The reaction WF6 → WF5* + F* at a full inhibitor layer of (dimethylamino)trimethylsilane (bound by SiMe3(NMe2) + H* → SiC3H9* + C2H7N; 2.8 per nm²), less one molecule per cell, on amorphous SiO2 with 4.1 OH/nm² (1.45 nm² cell) was studied in r²SCAN+rVV10 (remark: not checked against measurements; one patch of a glass that a learned potential made; the slab has a lower form), where its reaction energy (from the separated reactants to the adsorbed products) equals -0.67 eV.
a peroxide O-O bond arising from self-trapping of holes (net charge +2) in low-density InGaZnO4 glass (ρ = 4.75 g·cm⁻³) (mean over sites at the top of the valence band) was studied in HISS (remark: a learned potential made the glass; not checked against measurements, and a related check on crystals missed), where its transition level below conduction band (+2/0) equals 2.31 eV and its transition level above valence band (+2/0) equals 1.16 eV.